Calculated properties

At the LAK ΔSCF on r2SCAN geometries level, an added Mg atom (bonded to 5 O at 1.92 to 2.38 Å; 3.2 Å into the monoclinic HfO2(010) from the electrode's outer plane) at Mg on Hf's site (3.2 Å into the monoclinic HfO2(010) from the electrode's outer plane) in a stack of monoclinic HfO2(010) between TiN(001) electrodes (remark: atoms' shifts narrowly missed their lab check; one small model of the interface; the stack has a lower, rebuilt form; the oxide's binding energies are probably too high) shows a Mg 2p XPS peak position in binding energy (EF = 0, calibrated to one measured peak) of 51.01 eV.